1. Co1 Cu3 (space group C2/c), (001) facet, 5.3 Å slab: PBEsol density of states within about 0.2 eV of the Fermi level 0.940 states/eV per atom, spin polarisation near the Fermi level -70.46 %, largest spin moment on one atom 1.652 μB
2. SnSb (space group I-4m2), (100) surface, 11.9 Å film: r²SCAN density of states within about 0.2 eV of the Fermi level 0.424 states/eV per atom
3. 1T-TiSe2: LDA density of states within about 0.2 eV of the Fermi level 0.324 states/eV per atom, mean Fermi velocity 4.252 10⁵ m/s
4. C3 Hf2 Zr1 (space group Immm), (001) facet, 14.7 Å slab: PBEsol density of states within about 0.2 eV of the Fermi level 0.300 states/eV per atom
5. Ge1 Si1 W1 (space group I4mm), (110) facet, 4.6 Å slab: PBEsol density of states within about 0.2 eV of the Fermi level 0.897 states/eV per atom
6. Cu1 Ir1 (space group P-6m2), (11-20) facet, 6.6 Å slab: LDA density of states within about 0.2 eV of the Fermi level 1.256 states/eV per atom
7. Co1 Ru1 Ta2 (space group P4/mmm), (110) facet, 6.4 Å slab: r²SCAN (remark: not the ground state) density of states within about 0.2 eV of the Fermi level 0.631 states/eV per atom, spin polarisation near the Fermi level -0.09 %, largest spin moment on one atom 1.652 μB
8. Ag2 As2 Ba1 (space group I4/mmm), (100) facet, 9.0 Å slab: PBE density of states within about 0.2 eV of the Fermi level 0.218 states/eV per atom
9. Al2 Ni1 Pt1 (space group Pmmm), (110) facet, 4.2 Å slab: PBEsol (remark: doubtful) density of states within about 0.2 eV of the Fermi level 0.592 states/eV per atom
10. Al4 Ni3 (space group C2/m), (001) facet, 9.0 Å slab: AM05 density of states within about 0.2 eV of the Fermi level 0.555 states/eV per atom
11. Ni3 Pd2 Pt1 Si3 (space group Amm2), (010) facet, 21.3 Å slab: PBE density of states within about 0.2 eV of the Fermi level 0.292 states/eV per atom
12. ordered W0.5Mo0.5Si2 (space group Cmmm), (100) facet, 6.7 Å slab: PBE density of states within about 0.2 eV of the Fermi level 0.619 states/eV per atom
13. O4 Pt1 Rh1 (space group Cmmm): PBE density of states within about 0.2 eV of the Fermi level 0.706 states/eV per atom
14. L10 NiCu (space group P4/mmm), (110) surface, 3.5 Å film: WC density of states within about 0.2 eV of the Fermi level 1.772 states/eV per atom, spin polarisation near the Fermi level -74.71 %, largest spin moment on one atom 0.536 μB
15. Mo1 Nb1, slab cut parallel to the (010) plane, ≈9-Å-thick layer, film plane {110} in the underlying cubic frame, outermost Mo exchanged for Re: PBEsol (remark: doubtful) density of states within about 0.2 eV of the Fermi level 0.780 states/eV per atom
16. O4 Ru1 Ta1 (space group Cmmm), (100) facet, 6.4 Å slab: LDA density of states within about 0.2 eV of the Fermi level 0.798 states/eV per atom